Crystal, System, Functional, Remark, Result
"near-interfacial V_O defect containing 2 added H atoms, a-SiO₂ on a-InGaZnO₄", 0.7 Å into the amorphous InGaZnO4 from interface 2, TASK, one site in one model; the passivant doesn't stay bonded at the defect; includes a wider rearrangement of the stack; an unsure charge correction; its depth differs with its charge; the same calculation in HSE06 missed its lab check, Fermi level above the amorphous InGaZnO₄ VBM at which charge states +4 and +2 have equal formation energy 1.88 eV
a-In-Ga-O (cation ratio In:Ga = 1:1), "O atom (neighbours Ga at 1.87 Å (which has 5 O), Ga at 1.89 Å (5 O), In at 2.07 Å (5 O); 3.64 Å from the defect) at an O vacancy (charge +2; the missing O was bonded to 3 In; nearest metals In at 1.9 Å, In at 2.3 Å, In at 2.4 Å, In at 3.1 Å and Ga at 3.2 Å)", HSE06 ΔSCF on r²SCAN geometries, "not checked against measurements; a learned potential made the glass; without the cell's charged background, about 0.2 eV higher per unit of positive charge", "O 1s chemical shift in binding energy, referenced to the average of all O sites in the defect-free film -0.42 eV"